First-principles data

r²SCAN gives rhombohedral BaBiO3 a highest mode slope of 6.0 cm-1/GPa, a highest mode Gruneisen parameter of 1.36, a least Gruneisen parameter of modes from 50 cm-1 of 0.41 and a bulk modulus of 119 GPa. In the lab, BaBiO3 (C2/m) shows a bulk modulus of 157 GPa (high-pressure X-ray diffraction).

r²SCAN predicts that O3Rb3Sc [C2/m, no. 12] (remark: has imaginary modes) has a most imaginary phonon frequency of -27 cm-1, a highest phonon frequency of 657 cm-1 and a highest longitudinal phonon frequency at gamma of 657 cm-1.

r²SCAN predicts that CaHfLa2O6 [P21/c, no. 14] has a highest phonon frequency of 675 cm-1, a mean phonon frequency of 291 cm-1, a Debye temperature of the mean phonon frequency of 559 K, a widest phonon gap of 42 cm-1, a zero point energy of 54.2 meV/atom and an isochoric specific heat at 298 K of 0.348 J/(g K).

r²SCAN + SOC predicts that electrons in LiNbO3-type PbZnO3 [R3c] (remark: The undoped crystal's own electrons and holes change the coefficient by 10 μV/K or more up to 10¹⁸ per cm³ at 300 K, up to 10¹⁹ at 600 K and up to 10¹⁹ at 900 K, and the second set's often at heavier doping and lower temperature too. Those values hang on the gap, and on giving electrons and holes the same relaxation time. r2SCAN usually makes a gap too narrow. HSE06 gives these bands a gap of 1.19 eV) has a Seebeck coefficient at 900 K (doping 1e+18 per cm³) of -120 μV/K, a Seebeck coefficient at 900 K (doping 1e+19 per cm³) of -121 μV/K and a Seebeck coefficient at 900 K (doping 1e+20 per cm³) of -84 μV/K.